Computed values

When Ba7Nb(BO3)6 in R-3, no. 148 (at T = 300 K) is calculated with DFT (r2SCAN), the lattice thermal conductivity κ_L in the a direction is 0.99 W m⁻¹ K⁻¹, the κ_lat (b axis) is 0.99 W m⁻¹ K⁻¹ and the c-axis phonon thermal conductivity k_ph is 1.1 W m⁻¹ K⁻¹.
When β-FeB (at T = 600 K) is calculated with DFT (r2SCAN) (remark: metallic, and in good metals electrons carry most of the heat; the lattice part leaves out scattering by electrons, so may be too high), the κ_L is 16 W m⁻¹ K⁻¹, the phonon thermal conductivity of the isotopically pure crystal is 16 W m⁻¹ K⁻¹, the κ_ph with boundary scattering for 100 nm grains is 12 W m⁻¹ K⁻¹, the thermal diffusivity of the lattice is 3.4 mm²/s, the volumetric specific heat at constant volume is 4.63 MJ/(m³ K) and the heat-capacity-weighted mean anharmonic linewidth relative to frequency (%) is 1.8.